First-principles data

4H-SiC (P63mc), Ca on C's site, 4H polytype, hexagonal (h) C site, charge +3, 1 unpaired electron, Ca relaxed off the site by DFT (r2SCAN) (remark: rough, as its electronic state depends on the k-points) => off-center displacement of Ca 0.96 angstrom